Simulation summary

Within r²SCAN, a (001)-oriented B33 ZrNi surface (Cmcm) (terminated by ZrNi over ZrNi) is found to have a directionally averaged tensile surface stress of 1.8 N/m. Within r²SCAN, a (101)-oriented U3Si2C2 surface (I4/mmm) (terminated by Si over C) is found to have a directionally averaged tensile surface stress of -0.9 N/m. Within r²SCAN, a (101)-oriented LaRh2Sn4 surface (Pnma) (terminated by Sn over Sn, Sn and 2 La) is found to have a directionally averaged tensile surface stress of 2.1 N/m. Within r²SCAN, a (110)-oriented NaCl-type HoSe surface (terminated by half a layer of HoSe over HoSe) is found to have a directionally averaged tensile surface stress of 1.1 N/m. Within r²SCAN, the (001) surface of BaAgScSe2S (Cmcm) (ending in half a plane of BaAgS over Se) is found to have a directionally averaged tensile surface stress of 0.0 N/m. a (101)-oriented TmAu2 surface (I4/mmm) (terminated by Au over Tm) was studied in r²SCAN, where its directionally averaged tensile surface stress equals 0.3 N/m. Within r²SCAN, the (0001) surface of HfZrN2 (R-3m) (ending in half a plane of Zr over N) is found to have a directionally averaged tensile surface stress of 1.1 N/m. Within r²SCAN+rVV10, a (001)-oriented Tl3BiCl6 surface (P4_2/m) (terminated by 2 Cl over Tl3BiCl2) is found to have a directionally averaged tensile surface stress of -0.1 N/m.